First-principles data

With DD-PBE0 on HSE06 geometries, we obtain for substitutional Cu on the Ga site (Cu_Ga) in wurtzite GaN (charge 0, spin 1, about Cs symmetry, nucleus: Ga with 4 N at 1.94 to 1.96 Å, 3.18 Å from the atom with the most spin) a C_Q(⁶⁹Ga) of 6.05 MHz and an atomic spin population (Voronoi partitioning) of 0.003 electrons. Calculations on a vacancy on the Ga sublattice (V_Ga) in beta-Ga2O3 (charge 0, spin 1/2, on the Ga site with 4 O at a mean 1.84 Å, about C1 symmetry, nucleus: Ga with 5 O at 1.88 to 2.10 Å, 3.79 Å from the atom with the most spin) with PBEsol on HSE06 geometries (remark: this charge is never the stable one) yield a C_Q(⁶⁹Ga) of 27.2 MHz and an atomic spin population (Voronoi partitioning) of 0.003 electrons. With DD-PBE0 on HSE06 geometries, we obtain for substitutional P on the O site (P_O) in monoclinic GaInO4Zn (space group P2/m, No. 10) (Ga and Zn ordered in rows, charge +2, spin 1/2, on the O site with 2 Ga and 2 Zn at a mean 2.03 Å, about C1 symmetry, nucleus: Ga with 4 O at 1.85 to 2.18 Å and 1 P at 2.32 Å, 2.32 Å from the atom with the most spin) (remark: this charge is never the stable one) a C_Q(⁶⁹Ga) of 24.5 MHz and an atomic spin population (Voronoi partitioning) of 0.025 electrons.